Computed values

Calculations on triclinic KGaSnSeS<sub>3</sub> (P1) with HSEsol yield a transverse speed of sound in a polycrystal of 1.728 km/s and an elastic Debye temperature of 188.2 K.

Calculations on Ba2Er2O5 (C2/m) with rigid-ion Morse (force field) yield a volume of 17.0 Å³ per atom.